DFT results

crystal & symmetry & case & theory & remark & largest spin moment on one atom [μB] \\
\hline
HfSiC2 & R3m & Y substituting for Hf, under +2.25% of biaxial strain in the (0001) plane (on the ordered crystal's own axes), 1 in 7 & r2SCAN & - & 0.391 \\
YCo2Au2As2 (yttrium cobalt gold arsenide) & Pm & - & PBE & doubtful & 0.278 \\
Ti3MnO8 (titanium manganese oxide) & P63mc & - & PBE & - & 2.758 \\
ordered Ge0.5Si0.5S2 & I-4 & B(Ge) defect, on 1 of 5 sublattice sites & PBE & - & 0.093 \\